Computed values

Within B1WC, Ge substituting for C in trigonal silver fulminate (AgNCO) (space group R-3) (1 in 6) is found to have a theoretical largest eigenvalue gap in the neighborhood of the Fermi level of 2.543 eV and a theoretical electronic gap between occupied and empty levels of 2.543 eV.

The point defect V_Cd (q = 0) (site 2 of 4) in Cd₂ZnSSe₂ (space group Pm) (48-atom supercell, elemental reference states) was studied in PBEsol+D3(BJ) (remark: doubtful: it includes the strain energy of another functional's geometry), where its formation enthalpy equals 3.2 eV.

Within rev-vdW-DF2, Nb₂Sn₃S₁₀ (space group C2/m) is found to have a ΔHf of -0.7 eV atom⁻¹.

The point defect Vac_Nb (q = 0) (site 2 of 3) in Nb₃WVC₅ (space group R3m) (40-atom supercell, elemental reference states) was studied in r²SCAN+SOC (remark: doubtful: it includes the strain energy of another functional's geometry), where its formation enthalpy equals 4.1 eV.

The point defect Ge_As in NaMgAsO₄ (space group I4̄) (site fraction 1/5) was studied in r²SCAN+rVV10, where its total spin magnetic moment of the cell equals 1 μ_B and its maximum local spin moment equals 0.218 μ_B.

Within DFT-r2SCAN, K2VBr6 (space group C2/m) is found to have a magnetic moment of 0.1 μ_B/atom.

The (010) surface of Al2NP (space group Cm) (3.5 Å film) was studied in DFT-PBEsol, where its ionisation energy equals 6.0 eV.

The point defect F_O in CsRb₂IrO₄ (space group I4̄m2) (site fraction 1/16) was studied in r²SCAN+rVV10, where its total spin magnetic moment of the cell equals 7.006 μ_B and its maximum local spin moment equals 0.783 μ_B.

A sheet of TiMoSe₄ (space group C2/m) (1 layer thick) was studied in r²SCAN+rVV10, where its ΔHf equals -0.8 eV atom⁻¹.

UPt (space group Cmcm) was studied in BEEF-vdW, where its theoretical band-gap energy equals 0.0 eV. Experiment gives UPt (phase not stated) a band gap of 0 eV (a metal, no gap).

Within PBEsol+DMFT, the point defect Bi_Pb in Mg₂PbMnO₆ (space group R3) (site fraction 1/4) is found to have a largest long-lived d-shell local moment in the paramagnetic state of 2.977 μ_B and a largest unscreened (instantaneous) d-shell local moment of 3.182 μ_B.

A (100) film of FeCo₄Ge (approximately 15 Å thick, indexed in the ordered unit cell, with Ni on the outermost Co sites) was studied in DFT-PBEsol, where its mean distance to the closest neighbouring atom equals 2.423 angstrom, its thickness excluding van der Waals radii equals 13.50 angstrom and its shortest interatomic distance between a substituted site and the remainder of the film equals 2.386 angstrom.

Within DFT-PBEsol, the (10-10) surface of PtAu (space group P63/mmc) (14.5 Å film) is found to have a vacuum work function of 5.6 eV.

Within DFT-HSE06, the point defect S_Sn (q = 0) in Pb₃SnS₄ (space group P1̄) (simulation box of 32 atoms) is found to have a theoretical largest eigenvalue gap in the neighborhood of the Fermi level of 1.103 eV and a theoretical electronic gap between occupied and empty levels of 1.103 eV.

Within PET-OMat-S (machine-learned potential), the point defect Ag_Ir (site 1 of 3) in Ir₅Al (space group Cmmm) (site fraction 1/30) is found to have an energy of substitution of 1.1 eV.

Within r²SCAN+rVV10, the (010) surface of NiCu₂Al₂ (space group Cm) (5.3 Å slab) is found to have a vacuum work function of 4.5 eV.

Within r²SCAN+SOC, Sr₂P (space group R3̄m) is found to have a cell volume per atom of 43 A^3/atom.

The (0001) surface of Mn₃Ni (space group P6₃/mmc) (5.9 Å slab) was studied in PET-OMat-S (machine-learned potential), where its surface energy per unit area equals 2.4 J m-2.

Within HSEsol, the (100) surface of In4S3Se3 (space group C2) (19.6 Å film) is found to have an electron affinity χ of 5.4 eV.

The point defect Cl_Sn in cubic antiperovskite Ca₃SnO (site fraction 1/7) was studied in vdW-DF-cx, where its energy of substitution equals 1.1 eV.

Within DFT-PBEsol, the (11-20) surface of LuScO3 (space group P63/mmc) (5.3 Å film) is found to have an electron affinity χ of 2.0 eV.

Within PET-OMat-S (machine-learned potential), Sn substituting for Zr (next to 3 C and 3 N) in Zr2TiCN2 (space group P3m1) (1 in 8) is found to have an energy of substitution of 6.0 eV.

The point defect Zr_Ag (q = 0) in Zr₄PtAg (space group P4/mmm) (24-atom supercell, elemental reference states) was studied in BEEF-vdW (remark: doubtful: it includes the strain energy of another functional's geometry), where its formation enthalpy equals 0.8 eV.

KSr2RuO5 (space group Immm) was studied in MACE-MPA-0 (machine-learned potential) (remark: not the ground state), where its cell volume per atom equals 16 A^3/atom.

The (112̄0) surface of MgYNi₂Ga₂ (space group P3̄m1) (8.3 Å slab) was studied in SevenNet-l3i5 (machine-learned potential), where its surface energy per unit area equals 1.0 J m-2.

Within DFT-r2SCAN, MgPbSe₂ (space group R3m) is found to have a cell volume per atom of 25 A^3/atom.

The (110) surface of AgCu9 (space group Pmmm) (8.3 Å film) was studied in DFT-HSE06, where its theoretical band-gap energy equals 0.0 eV.

Within mBEEF, P substituting for O (site 1 of 3) in USeO5 (space group P21/m) (1 in 20) is found to have a total spin magnetic moment of the cell of 1.001 μ_B and a maximum local spin moment of 0.356 μ_B.

The point defect V_S (q = 0) (site 6 of 9) in a sheet of W₂Mo₃S₉Se (simulation box of 30 atoms) was studied in optPBE-vdW (remark: doubtful), where its electron affinity χ equals 4.8 eV.

Within DFT-HSE06, the (001) surface of KNO₂ (potassium nitrite) (space group P2₁/c) (10.1 Å slab) is found to have a mean distance to the closest neighbouring atom of 1.619 angstrom, a z_max − z_min of the slab's atomic positions of 8.576 angstrom and a shortest nearest-neighbor distance of 1.235 angstrom.

The point defect V_In (q = 0) in Pt₅InGe (space group P4/mmm) (28-atom supercell, elemental reference states) was studied in DFT-r2SCAN, where its formation enthalpy equals 3.5 eV.

The point defect Lu_Y in YNi₂Zn₃ (space group P6/mmm) (site fraction 1/6) was studied in DFT-r2SCAN, where its energy of substitution equals 0.1 eV.